DFT results

When CoCdTe2 in Pmc2_1 is calculated with r²SCAN+rVV10, the magnetic moment per atom is 0.00 Bohr magnetons per atom.
We ran r²SCAN+U on V3Fe2MnO12 in Cc and found that its magnetic moment per atom is 0.00 Bohr magnetons per atom.
We ran r²SCAN+rVV10 on PtMgLa2O6 in P2_1/c and found that its magnetic moment per atom is 0.00 Bohr magnetons per atom.
We ran r2SCAN meta-GGA on Au3RbS2 in P-3m1 and found that its magnetic moment per atom is 0.00 Bohr magnetons per atom.
When BiK2Cs in Fm-3m is calculated with r2SCAN meta-GGA, the magnetic moment per atom is 0.00 Bohr magnetons per atom.
We ran r2SCAN meta-GGA on Ni4LaSi4 in Cmcm and found that its magnetic moment per atom is 0.00 Bohr magnetons per atom.
When Zn4NiSr5 in P-1 is calculated with r2SCAN meta-GGA, the magnetic moment per atom is 0.00 Bohr magnetons per atom.
When Gd3C2Cl3 in P21/m is calculated with DFT (PBE), the magnetic moment per atom is 0.00 Bohr magnetons per atom.
When CrTlCl3 in Cmcm is calculated with DFT (PBE), the magnetic moment per atom is 0.00 Bohr magnetons per atom.
When PbSO3 in P21/m is calculated with HSE06 hybrid DFT, the magnetic moment per atom is 0.00 Bohr magnetons per atom.
When TiTcO4 in I41md is calculated with r²SCAN+U, the magnetic moment per atom is 0.00 Bohr magnetons per atom.
When IrLa2NaO6 in P2_1/c is calculated with r2SCAN meta-GGA (remark: the magnetic order is undecided), the magnetic moment per atom is 0.20 Bohr magnetons per atom.